First-principles data

Y3In3Sb2O14 in C2/m, monoclinic by r2SCAN => formation energy -2.51 eV/atom
Tl2BiInS4 in C2/m, monoclinic by r2SCAN => formation energy -0.59 eV/atom
K2BaMo2O8 in R-3m, rhombohedral by r2SCAN+rVV10 => formation energy -2.54 eV/atom
AgInSi2Sb4 in I-42m by r2SCAN+rVV10 => formation energy 0.15 eV/atom
RbSbTe4 in P-1, triclinic by r2SCAN+rVV10 => formation energy -0.37 eV/atom
Sm12Ni27Sb20 in Pmm2, orthorhombic by r2SCAN+rVV10 => formation energy -0.68 eV/atom
TlSn4 in P-3m1 by r2SCAN => formation energy 0.12 eV/atom
CuPt3O6 in C2/m, monoclinic by r2SCAN+U => formation energy -0.74 eV/atom